DFT results

Ge₄SSe₂Te (No. 6), biaxial ε_∥ = +2.25%, (001) plane; GW (G0W0 from PBE); calculated minimum direct band gap: 1.182 eV